Computed values

tetragonal BaLa$_{5}$Ga$_{3}$ (space group I4/mmm, #139)
functional: DFT-r2SCAN
remark: the magnetic order is undecided
net spin moment: 0.0 μ_B/atom

monoclinic MgZnBeS$_{3}$ (space group Cc, #9)
functional: r²SCAN+rVV10
density: 2.92 g/cm3
E$_{hull}$ (compound itself excluded from the hull): 53 meV/atom
E$_{coh}$ per atom: 4.02 eV per atom

tetragonal V$_{2}$NF$_{3}$ (space group P4/mmm, #123)
functional: r²SCAN+U
maximum local moment m$_{max}$: 1.52 μ_B
μ_0M_s: 0.00 T
energy gain of the FM state over the most stable alternative spin configuration: -101 meV per magnetic atom

orthorhombic ordered In$_{0.5}$Al$_{1.5}$O$_{3}$ (space group Pna2$_{1}$, #33)
functional: DFT-r2SCAN
net spin moment: 0.0 μ_B/atom

Ag2Se (space group C2/m)
functional: DFT-HSE06
net spin moment: 0.0 μ_B/atom

rhombohedral Zn$_{7}$FeScO$_{10}$ (space group R3m, #160), start: HSE06
functional: spin-polarised G0W0@HSE06
onset of empty d states above E$_{C}$ in HSE06-based G0W0: 0.47 eV

orthorhombic BeGaSiP$_{3}$ (space group P222, #16)
functional: r²SCAN+rVV10
density: 3.13 g/cm3
E$_{hull}$ (compound itself excluded from the hull): 17 meV/atom
E$_{coh}$ per atom: 4.19 eV per atom

monoclinic Ga$_{4}$Si (space group P2/c, #13)
functional: DFT-r2SCAN
E$_{form}$: 0.0 eV per atom